HSE06 predicts that barium at the silicon position (Ba$_\text{Si}$) in zinc-blende silicon carbide has a Ba–C nearest-neighbour bond length for charge -1 of 2.32 angstrom and a Δr(Ba) from the lattice site, q = -1 of 0.24 angstrom.